Computed values

Within PBE0-D3(BJ)/SMD//B3LYP-D4, H3O⁺-assisted Ga–As bond oxidation by H2O2 in aqueous solution for the Ga(OH)2(H2O)-AsH2 cluster model of GaAs (+3 explicit H2O, [preassociated etchant] = 1 M, stepwise oxidation) (remark: this method missed its lab check; includes the metal's uptake of water; the metal may hold too few waters) is found to have a G_rel of the Ga–O bond-forming, H-transfer transition state TS1 (25 °C, zero at separated reactants) of 6.2 kJ/mol, a G(intermediate) − G(separated reactants) at 25 °C (bond intact, new non-aqua ligand on the metal) of -41.1 kJ/mol and a Gibbs energy of the second transition state relative to the separated reactants (Ga-O forms, As-O forms, Ga-As breaks, O-O breaks and 2 H transfers, 25 °C) of 54.0 kJ/mol. Within r²SCAN, an O atom (bonded to 1 In and 3 Zn at 1.96 to 2.35 Å) in amorphous In-Zn oxide (In:Zn = 1:5) (defect-free, quenched sample 6) (remark: such values missed their lab check; a learned potential made the glass) is found to have a C_Q(¹⁷O) of -1.59 MHz and a quadrupolar asymmetry parameter ηQ of 0.67.